Calculated properties

r2SCAN run on cubic perovskite SrTiO3, In_Sr finished: distance from the In atom to its nearest neighbour, O (charge +1) = 2.24 Å, displacement of the In atom from the lattice site (charge +1) = 0.44 Å
HSE06 run on corundum (Al2O3), In_Al (remark: this charge state isn't settled) finished: distance from the In atom to its nearest neighbour, O (charge +1) = 2.00 Å, displacement of the In atom from the lattice site (charge +1) = 0.16 Å, distance from the In atom to its nearest neighbour, O (charge 0) = 2.00 Å, displacement of the In atom from the lattice site (charge 0) = 0.15 Å, distance from the In atom to its nearest neighbour, O (charge -2) = 2.17 Å, displacement of the In atom from the lattice site (charge -2) = 0.56 Å
HSE06 run on cubic Y2O3 (space group Ia-3), In_Y, substitutional site 8a, coordination number 6 with O ligands, mean bond length at the site 2.28 Å (remark: this charge state isn't settled) finished: distance from the In atom to its nearest neighbour, O (charge +2) = 2.09 Å, displacement of the In atom from the lattice site (charge +2) = 0.35 Å, distance from the In atom to its nearest neighbour, O (charge 0) = 2.23 Å, displacement of the In atom from the lattice site (charge 0) = 0.00 Å, distance from the In atom to its nearest neighbour, O (charge -2) = 2.61 Å, displacement of the In atom from the lattice site (charge -2) = 0.34 Å
r2SCAN run on HfSiO4 (space group I41/amd), In on Si's site (remark: this charge state isn't settled) finished: distance from the In atom to its nearest neighbour, O (charge +3) = 1.96 Å, displacement of the In atom from the lattice site (charge +3) = 1.65 Å, distance from the In atom to its nearest neighbour, O (charge +2) = 1.92 Å, displacement of the In atom from the lattice site (charge +2) = 1.38 Å, distance from the In atom to its nearest neighbour, O (charge 0) = 1.96 Å, displacement of the In atom from the lattice site (charge 0) = 0.29 Å
r2SCAN run on ferroelectric LiTaO3 (space group R3c), In_Li finished: distance from the In atom to its nearest neighbour, O (charge +2) = 2.07 Å, displacement of the In atom from the lattice site (charge +2) = 0.08 Å, distance from the In atom to its nearest neighbour, O (charge +1) = 2.08 Å, displacement of the In atom from the lattice site (charge +1) = 0.05 Å, distance from the In atom to its nearest neighbour, O (charge 0) = 2.29 Å, displacement of the In atom from the lattice site (charge 0) = 0.46 Å
HSE06 run on ceria (CeO2) (space group Fm-3m), In on Ce's site (remark: this charge state isn't settled) finished: distance from the In atom to its nearest neighbour, O (charge +3) = 2.08 Å, displacement of the In atom from the lattice site (charge +3) = 0.57 Å
r2SCAN run on rutile (TiO2), In_Ti finished: distance from the In atom to its nearest neighbour, O (charge 0) = 2.08 Å, displacement of the In atom from the lattice site (charge 0) = 0.02 Å, distance from the In atom to its nearest neighbour, O (charge -1) = 2.09 Å, displacement of the In atom from the lattice site (charge -1) = 0.01 Å